DFT results

crystal; space group; theory; remark; result
monoclinic Li5Au3Ti4O12; No. 12; hybrid DFT (HSE06); -; V/N 10.5 Å³ per atom
orthorhombic SiBS3; No. 36; HSE06+D3; -; computed band gap 2.47 eV
CaBi2; I41/amd; DFT (r2SCAN); -; "lowest principal value of ρ_e-ph at 300 K from the r2SCAN functional 27.80 uOhm cm; ratio of the largest to the smallest principal resistivity calculated with r2SCAN 10.97; ρ_ph(77 K) from Ziman's formula with r2SCAN 9.19 uOhm cm; temperature coefficient of the phonon-limited resistivity at 300 K in r2SCAN 0.339 % per K; Drude mean free time of electrons at 300 K from the r2SCAN functional 6.5 fs; r2SCAN plasma frequency 4.34 eV"
rhombohedral Ba3NiO4; No. 148; hybrid DFT (HSE06); with a line 74% as strong at 584 cm⁻¹; position of the strongest Raman peak (HSE06) 109 cm-1